First-principles data

crystal; system; theory; remark; shortest distance from the molecule's N to the surface's Al [Å]; elongation of the molecule's most stretched Si-N bond on adsorption [%]; net Bader charge of the adsorbed molecule [e]
amorphous Al2O3 with 7.2 OH per nm²; (dimethylamino)dimethyl(octyl)silane adsorbed, 2.22 nm² cell; r2SCAN+rVV10; "crowded by its periodic images; one patch of a glass that a learned potential made; the slab has a lower form"; 2.11; 6; 0.02